Computed values

La8CoNi2Ir (space group P2/m) by r2SCAN -> nearest neighbours (La–Co) 2.71 Å, nearest neighbours (La–Ni) 2.77 Å, nearest neighbours (La–Ir) 2.84 Å
Ti2N (space group R-3m, no. 166) by r2SCAN -> states at the Fermi level per eV per atom of its element (Ti 3d) 0.56, states at the Fermi level per eV per atom of its element (N 2p) 0.047
La2CoCrO6 (space group R-3, no. 148) by HSE06 -> calculated band gap 3.01 eV
Ca2ZnBi2 (space group P21/c, no. 14) by r2SCAN+rVV10 -> electron effective mass 0.64 electron masses
RhAuZn2 (space group I4/mmm, no. 139) by r2SCAN -> mean Bader basin volume (Rh) 16.8 Å³, mean Bader basin volume (Au) 18.7 Å³, mean Bader basin volume (Zn) 10.8 Å³
FrSbCl4 (space group C2/m, no. 12) by r2SCAN+rVV10 -> volume 31.1 Å³ per atom
SrRhGa6 (space group P4/mmm) by r2SCAN -> plasma frequency 5.36 eV, rms Fermi velocity 8.07 ×10⁵ m/s, resistivity times mean free path 14.7 ×10⁻¹⁶ Ω m², lowest plasma frequency 3.97 eV, highest plasma frequency 5.93 eV, resistivity times mean free path along best axis 12.0 ×10⁻¹⁶ Ω m²
Tutton salt Tl2Ni(SO4)2·6H2O by r2SCAN+U -> magnetisation 0.070 T
Cs4ZnSb2 (space group R-3m, no. 166) by r2SCAN+rVV10 -> distance to the next valence band 0.19 eV
ZrCd (space group P4/nmm, no. 129) by r2SCAN -> resistivity times mean free path along worst axis 22.3 ×10⁻¹⁶ Ω m²
SrZnPoO5 (space group C2/c, no. 15) by r2SCAN -> electron mass (at 2° from the normal to the bc plane) 0.34 m_e, electron mass (along b) 0.36 m_e, electron mass (at 2° from c) 0.47 m_e
Sc4RuTe (space group P21/m, no. 11) by r2SCAN -> formation energy -0.62 eV per atom
U2SnN2 (space group I4/mmm) by r2SCAN -> interband ε2 (0.5 eV) 17, interband ε2 (0.75 eV) 19, interband ε2 (1 eV) 13, interband ε2 (1.25 eV) 13, interband ε2 (1.5 eV) 13, interband ε2 (2 eV) 18
Ca4Cu3Ag (space group Pmm2, no. 25) by r2SCAN -> formation energy -0.15 eV per atom
Hf4Ru5Al (space group P4/mmm, no. 123) by r2SCAN -> plasma frequency 4.19 eV, rms Fermi velocity 7.50 ×10⁵ m/s, resistivity times mean free path 22.1 ×10⁻¹⁶ Ω m², lowest plasma frequency 3.23 eV, highest plasma frequency 4.59 eV, resistivity times mean free path along best axis 18.8 ×10⁻¹⁶ Ω m²
K2SrNb6F18 (space group R-3, no. 148) by r2SCAN -> magnetic moment 0.00 μB per atom